Computed values

| compound | symmetry | system | functional | remark | result |
|---|---|---|---|---|---|
| V2NiPt3Si6 | Fmm2 | - | DFT-r2SCAN | doubtful: the reference from which the result counts may be unsound | VNi2Si3–VPt2Si3 mixing energy (P-4m2 endmembers as reference) 9.735 meV/atom |
| tetragonal Co4Pt3 | No. 139 | (100)-oriented surface, t_film = 4.0 Å | DFT-r2SCAN | - | surface energy σ 2.1 J/m² |